Computed values

According to HISS, an O vacancy with added NH near the interface of SiO2 on the polar faces of 4H-SiC (model 3) (0.8 Å into the amorphous SiO2 from interface 1, the Si face, (0001), of 4H-SiC against SiO2) (remark: one site in one model; one charge is only metastable; the passivant doesn't stay bonded at the defect; includes a wider rearrangement of the stack; its rebonding leaves an atom further out short of a bond; the same calculation in HSE06 missed its lab check) has a thermodynamic charge-state transition energy (+2/0) measured from the valence band top of 4H-SiC of -0.01 eV.